Calculated properties

hybrid DFT (HSE06) predicts that a neutral Co-on-Al antisite in Ta4CoAl (P4/mcc) (24-atom cell, from the pure elements) (remark: doubtful: it includes the strain energy of another functional's geometry) has a formation energy of 1.18 eV. hybrid DFT (HSE06) predicts that a (001)-oriented film of Mo (around 8 Å in thickness) has a calculated band gap of 0.00 eV. DFT (r2SCAN) predicts that Ba6Mo3WO18 (R3) has a formation energy of -2.86 eV/atom. r²SCAN+D4 gives Sr substituting for K (site 1 of 2) in RbK2BiI6 (R3) (1 in 8) a net spin moment of the cell of 1 μB and a largest spin moment on one atom of 0.171 μB. r²SCAN-L gives a vanadium substitutional on Ta in Ti-Ta-Co-Pt compound TiTaCo5Pt (Pmm2, no. 25) (substituted fraction x = 1/4) a density of states within about 0.4 eV of the Fermi level of 0.945 states/eV per atom. hybrid DFT (HSE06) predicts that the Sc2Se2Te(1 0 0) surface (Immm, no. 71) (5.9 Å thick film) has an electron affinity of 4.25 eV. hybrid DFT (HSE06) gives the (0 0 1) face of Pd-Au-Al compound PdAu2Al6 (Immm, no. 71) (19.0 Å thick film) (remark: doubtful: it includes the strain energy of another functional's geometry) a surface energy of 1.30 J/m2. PET-OMat-S (machine-learned potential) predicts that K2CeAg2S4 (C2/m) has a volume of 25.1 Å³/atom. DFT-PBEsol predicts that the (10-10) face of Sr-Pt-Bi compound Sr6PtBi2 (P-62m, no. 189) (7.6 Å thick film) has a work function of 2.70 eV. DFT (r2SCAN) predicts that a Ga substitutional on Si (GaSi) in Ni6SiS2 (I4mm, no. 107) (substituted fraction x = 1/4) has a density of states within about 0.4 eV of the Fermi level of 0.603 states/eV per atom. HSE06+D3(BJ) gives neutral Se on the S site (SeS) (site 3 of 3) in TiPt4S3Se7 (P3m1, no. 156) (relative to the pure elements, supercell of 45 atoms) (remark: doubtful: it includes the strain energy of another functional's geometry) a formation energy of -0.02 eV. DFT (LDA) gives the pyrite-type PbO2(1 1 0) surface (3.8 Å thick film) (remark: doubtful: it includes the strain energy of another functional's geometry) a surface energy of 0.92 J/m2. AM05 predicts that wurtzite CdSe has a calculated widest gap near the Fermi level of 0.590 eV and a calculated gap between filled and empty levels of 0.590 eV. Experimentally, CdSe (P63mc) has a band gap of 1.73 eV (wurtzite, at Γ). DFT-PBEsol predicts that P substituting for Ge in VCoGe (F-43m) (1 in 8) (remark: doubtful) has a net spin moment of the cell of 0.205 μB and a largest spin moment on one atom of 0.067 μB. DFT (r2SCAN) gives the (001) surface of Pd6Au5Ag (P2/m) (20.6 Å film) a mean distance to the nearest neighbour of 2.823 Å, a distance between the film's outermost nuclei of 18.56 Å and a shortest distance between two atoms of 2.812 Å. r²SCAN+D3(BJ)-ATM gives a neutral As vacancy (4-fold site) in CsMg2Zn2As3 (P-4m2) (32-atom cell, from the pure elements) a formation energy of 2.70 eV. hybrid DFT (HSE06) predicts that the (0 1 0) face of gadolinium niobium oxide (GdNbO4) (C2/c, no. 15) (11.0 Å thick film) has a magnetic moment of 1.17 μB/atom. DFT-PBEsol gives a Mo substitutional on Mn (MoMn) in Mn-Au compound MnAu2 (Pnma, no. 62) (substituted fraction x = 1/8) a lattice constant a of 5.715 Å, a lattice constant b of 3.942 Å, a lattice constant c of 8.550 Å, a mean distance from the doped site to its 12 nearest neighbours of 2.820 Å and a change in volume per atom of 0.177 %. r²SCAN+D4 predicts that a neutral Hg vacancy defect (VHg) (site 2 of 2) in magnesium cadmium mercury sulfide (MgCdHgS3) (Cm, no. 8) (simulation box of 24 atoms) (remark: doubtful: the moment doesn't fit the electron count, so bands are partly filled on this k-mesh) has a net spin moment of the cell of 1.679 μB and a largest spin moment on one atom of 0.379 μB. DFT (r2SCAN) predicts that Ti3Au3Zn3AlGa2 (P-1, no. 2) has a bulk modulus of 133 GPa. LDA+U gives a sheet of Li2UBr6 (P-31c) (1 layer) (remark: not the ground state) an ionization potential of 7.58 eV. hybrid DFT (HSE06) gives TaSiTe (P4/nmm, no. 129) a density of states within about 0.4 eV of the Fermi level of 0.356 states/eV per atom. N12 gives Hf2Fe2IrRhAlIn (I2_12_12_1, no. 24) a density of states within about 0.4 eV of the Fermi level of 0.322 states/eV per atom and an energy of mixing from Hf2Fe2IrRhAl2 and Hf2Fe2IrRhIn2 in the P-4m2 structure of 7.017 meV/atom. hybrid DFT (HSE06) gives the (11-20) surface of Ru2Ni2Cu3 (R3m) (6.4 Å film) (remark: doubtful: it includes the strain energy of another functional's geometry) a surface energy of 1.55 J/m2. r²SCAN+SOC gives Sr2Pd3Ge (R-3m) a density of states within about 0.4 eV of the Fermi level of 0.407 states/eV per atom. r²SCAN-L predicts that a Br substitutional on S (BrS) (site 2 of 3) in NaAlP2S6 (Fdd2, no. 43) (substituted fraction x = 1/24) has a net spin moment of the cell of 1 μB and a largest spin moment on one atom of 0.222 μB. vdW-DF3-opt1 predicts that the (1 1 0) face of mercury zinc oxide (HgZnO2) (I-42d, no. 122) (5.3 Å thick film) (remark: doubtful: it includes the strain energy of another functional's geometry) has a surface energy of 0.64 J/m2. hybrid DFT (HSE06) predicts that the (010) surface of YbPd2Si (Pnma) (10.3 Å film) has a density of states within about 0.2 eV of the Fermi level of 0.383 states/eV per atom. hybrid DFT (HSE06) gives lutetium scandium niobium silicide (Lu3ScNb4Si4) (I4mm, no. 107) a calculated band gap of 0.00 eV. r²SCAN+rVV10 gives the Zr-Ir-Rh-Co compound Zr4IrRh2Co (Pm, no. 6) a volume of 17.5 Å³/atom. DFT-PBEsol predicts that a H substitutional on O (HO) in Rb3WO3F3 (R3, no. 146) (substituted fraction x = 1/9) (remark: doubtful: two programs disagree under PBEsol) has a largest spin moment on one atom of 0.382 μB. HSE06+D3(BJ) predicts that a Te substitutional on I (TeI) in NpOI (P4/nmm, no. 129) (substituted fraction x = 1/8) has a net spin moment of the cell of 31 μB and a largest spin moment on one atom of 3.365 μB.